First-principles data

DFT-PBEsol gives MnFeIr2Co2In2 [I222] a heat of formation of 0.05 eV per atom.
HSEsol predicts that Fe3GeO4 [I-42m] (on the lattice of Cu3GeO4) has a maximum local spin moment of 3.314 μ_B.
DFT (r2SCAN) gives Mg4Pd3Zn [R-3m] a cell volume per atom of 16.1 Å3/atom.
GLLB-SC gives TaAg2LiSe4 [I-4] a harmonic mean of the directional hole effective masses of 0.950 m0.
hybrid DFT (HSE06) gives Pb2Mg3SnS6 [P3m1] a cell volume per atom of 21.6 Å3/atom.
BEEF-vdW predicts that Fe2C [I4/mcm] (at 12 GPa) has a cell volume per atom of 8.5 Å3/atom.
MEAM (force field) gives Ni2Mn [P2_1/m] (+1.5% uniaxial strain along [100]) a cell volume per atom of 11.5 Å3/atom.
DFT-PBEsol gives Sn2Cd4S3Se3 [Cm] a density of 6.351 g/cm³, a mean distance to the closest neighbouring atom of 2.757 Å, a length of lattice vector a of 20.57 Å, a b of 3.990 Å, a length of lattice vector c of 6.887 Å and a cell angle beta (conventional cell) of 109.3 °.
DFT-PBEsol predicts that Mg6GeO8 [Fm-3m] (+0.8% biaxial strain in the (001) plane) has a strain energy of 0.997 meV per atom and an average in-plane stress (tensile positive) of 2.214 GPa.
DFT (LDA) predicts that InAlHgS2Te2 [C2] (remark: doubtful: it includes the strain energy of another functional's geometry) has a heat of formation of -0.50 eV per atom.
DFT-PBEsol gives Mn2CaO5 [Pmmn] (on the lattice of CaV2O5) a net magnetization of 0.73 μB per atom.
DD-r²SCANH+SOC gives C3H9In [P42/n] (at 1.5 GPa) a theoretical band gap of 6.15 eV.
hybrid DFT (HSE06) predicts that In2CuAg2Pt [P3m1] (remark: doubtful: it includes the strain energy of another functional's geometry) has a heat of formation of -0.20 eV per atom.
hybrid DFT (HSE06) predicts that CuNpCsS3 [Cmcm] has a maximum local spin moment of 2.896 μ_B.
DFT (r2SCAN) predicts that inverse perovskite InTi3N (+2.4% biaxial strain in the (111) plane, other dimensions held) has a strain energy of 16.16 meV per atom and an average in-plane stress (tensile positive) of 7.384 GPa.
PET-MAD-S 1.6 (machine-learned potential) gives In3Cs3As2 [R-3m] (remark: without LO-TO splitting) an ω_max(Γ) of 173 cm⁻¹.